Calculated properties

silanol-terminated SiO₂(101) in the α-cristobalite structure, αOH = 4.9 OH/nm² (single silanols only), reaction O-WCl4* + H2 → O-WHCl3* + HCl (co-reactant's ligand exchange; following O-H* + WCl5 → O-WCl4* + HCl; the grafted W is bonded to one O and one OH of the surface), in-plane supercell area 1.63 nm²; RPBE//r2SCAN+rVV10 (remark: not checked against measurements); E_ads before reaction (negative = bound): 0.02 eV; reaction energy from separated reactants to separated products: 0.36 eV; E_rxn at the most stable site found (separated products vs. separated reactants): 0.70 eV; energy of the adsorbed products relative to the separated reactants, before desorption: 0.68 eV; energy of desorption of the gaseous product: -0.32 eV
Si(111), with one H on each top Si atom, etch step (*Si)2SiI2 + HI(g) → (*Si)SiI3 + *SiH (HI breaking the Si-Si back bond; once the site has reacted with 1 HI), 1.15 nm² cell; rev-vdW-DF2//r2SCAN+rVV10 (remark: not checked against measurements); adsorption energy E_ads before reaction (negative = exothermic): -0.28 eV; ΔE_rxn (separated reactants → product, best site found): -0.28 eV